| formula | symmetry | theory | mean atomic volume [Å³/atom] |
|---|---|---|---|
| hexagonal Nb2AuC | P6_3/mmc | r2SCAN | 15 |
| monoclinic Ca4HF7 | Pm | r2SCAN | 12 |